Computed values

We ran CCSD(T)//ωB97X-D3(BJ) on the electron-induced dipolar dissociation of gaseous SnF2I into F⁻ and SnFI⁺ (remark: not checked against measurements) and found that its thermochemical reaction threshold ΔE(0 K) is 8.81 eV.
When a polar o-phase (Pca21) ZrO2 (011) film with 4 layers of metal ions and vacuum on both sides (polar axis c, with 1 × (OH⁻ added on the positive face and H⁺ added on the negative face) per 38 Å² cell) is calculated with r2SCAN+rVV10 (remark: not checked against measurements; sensitive to the arrangement of H), the vacuum level step across the film (positive-polarization side minus negative-polarization side) is 1.04 eV.
When the reaction CH3S* → CH3* + S* at a full inhibitor layer of methanethiol (bound by MeSH → CH3S* + ½ H2; 8.1 per nm²) on bare W(110) surface (1.48 nm² cell) is calculated with r2SCAN+rVV10 (remark: this method missed its lab check on layers' densities and losses; a higher saddle may lie on the way; other bonds change too), the activation energy (E_act) is 0.82 eV.
When wurtzite-type GaN with yttrium substituted on 16.7% of the cation sites (stress-free, one quasi-random Ga40Y8N48 cell) is calculated with hybrid DFT (HSE06) (remark: not checked against measurements), the open-circuit longitudinal sound velocity along the c axis is 7.16 km s⁻¹.
When a short-circuited Pt(001)/PbTiO3(001)/Pt(001) capacitor with a tetragonal P4mm film (17 cation planes thick, ending in PbO, fcc Pt strained to fit the film, abrupt single-domain model, with Ca in place of all the outermost cations at its top interface, polarized toward the top interface) is calculated with r2SCAN+rVV10 (remark: not checked against measurements; carriers spilled into the film in r2SCAN+rVV10, so barriers and fields reflect a pinned band edge, not the interface), the P_z(E = 0) of the mid-film structure is 57.7 μC/cm2 and the displacement field D in the middle of the film is 55.0 μC/cm2.
We ran r2SCAN + SOC on TaRuSi in Ima2 (r2SCAN structure, axes c < a < b) and found that its areal ballistic conductance for transport normal to the (111) plane is 0.300 ×10¹⁵ S/m².
We ran CCSD(T)//ωB97X-D3(BJ) on the gas-phase electron-impact dissociative ionization RuH3 + e⁻ → H⁺ + RuH2 + 2e⁻ (remark: not checked against measurements) and found that its thermochemical reaction threshold ΔE(0 K) is 16.17 eV.
We ran RPBE on Ta solute at the (11-22)[1-100] symmetrical tilt grain boundary in hcp Ru (one solute atom per 0.95 nm²) (remark: only its sign in r2SCAN was checked against measurements) and found that its Rice-Wang embrittlement energy per solute atom, signed negative for embrittlers and positive for cohesion enhancers, solute at its lowest-energy site on either fracture surface is -0.04 eV.